Within r²SCAN+rVV10, the (001) surface of AgBO2 in C2/c (9.5 Å film) is found to have an electron affinity of 4.26 eV. Within HSE12, the (100) surface of HfNb2Sn in P21/m (8.5 Å film) (remark: doubtful: it includes the strain energy of another functional's geometry) is found to have a surface energy of 2.35 J/m2. A neutral vacant F site (Va$_{F}$) (2-fold site) in Rb$_2$KPdF$_6$ in I4/m (30-atom supercell, elemental reference states) was studied in r2SCAN, where its formation energy equals 2.79 eV. Pd$_3$Cu(111) in Pm$\bar{3}$m (11.0 Å thick film) was studied in HISS, where its calculated band gap equals 0.00 eV. Within r2SCAN, Ca$_6$AuZn$_5$ in Cmmm is found to have a lattice constant a of 5.179 Å, a lattice constant b of 15.51 Å, a lattice constant c of 7.219 Å, a density of 4.378 g/cm³, a mean distance to the nearest neighbour of 3.113 Å and a shortest distance between two atoms of 3.086 Å. Within r2SCAN, Ag$_5$Al$_2$(10$\bar{1}$1) in R$\bar{3}$m (7.5 Å thick film) (remark: doubtful: the cells may differ in a second way, such as a distortion that only some of them made, so their differences needn't come from the stated change) is found to have a surface energy of 1.00 J/m2. Neutral Sn on the Ir site (Sn$_{Ir}$) in Sc$_3$Ir$_2$CoSn$_3$ in P$\bar{6}$2m (27-atom supercell, elemental reference states) was studied in r²SCAN+rVV10 (remark: doubtful: it includes the strain energy of another functional's geometry), where its formation energy equals 1.31 eV. Ti$_5$Mo$_3$ in Pmm2 was studied in r2SCAN, where its formation energy equals -0.05 eV/atom.